DFT results

1. Fe$_{7}$InC$_{2}$ (No. 225): SevenNet-l3i5 (machine-learned potential) ΔH$_{f}$ 0.04 eV/atom
2. Ba$_{2}$VN$_{3}$ (No. 63), C dopant on a N site (6-fold site), 1 in 18: r2SCAN+rVV10 computed largest E$_{g}$ near the Fermi energy 0.843 eV, computed E$_{gap}$ (HOMO-LUMO) 0.843 eV
3. α-vanadium(V) oxide (No. 59), P dopant on an O site (1-fold site), 1 in 20: HLE17 total spin moment m$_{s}$ of the cell 4.998 μB, maximum site-projected spin moment 1.664 μB
4. Co$_{7}$Cu (No. 44), (1 0 0) slab, 3.7 Å film: DFT-PBEsol WF 4.52 eV
5. RbLi2AcBiSb (C2/m, #12): DFT-r2SCAN polycrystalline transverse sound velocity 1.880 km/s, Debye temperature (elastic) 192.3 K
6. YGa$_{3}$Al$_{2}$ (No. 164), (10$\bar{1}$0) slab, 15.7 Å film: MS0 DOS near E$_{F}$ (about ±0.2 eV) 0.338 states/eV per atom
7. Ir$_{4}$Si$_{5}$ (No. 11), Sn dopant on an Ir site (next to 3 Ir and 7 Si), 1 in 16: DFT-PBEsol DOS near E$_{F}$ (about ±0.4 eV) 0.195 states/eV per atom
8. cubic perovskite strontium germanate, Zr dopant on a Sr site, 1 in 8: DFT-PBEsol DOS near E$_{F}$ (about ±0.4 eV) 0.052 states/eV per atom